Computed values

1. intermetallic Nb2CoAl3 in R-3m: N12 cell volume per atom 14.3 Å^3/atom
2. silver yttrium sulfide (AgYS2) in R3m: GGA-PBEsol orientationally averaged effective hole mass (harmonic average) 0.516 m_0, median energy of optical excitations 4.887 eV